First-principles data

compound	symmetry	method	result
AuHf3N2	P63/mmc	r²SCAN	colour parameter L* 80; colour parameter a* 0.00; CIELAB b* 8; C*_ab 8
PtPdLa2	P2_1/m	r²SCAN	density of states at the Fermi level with spin-orbit coupling 0.70 per eV per atom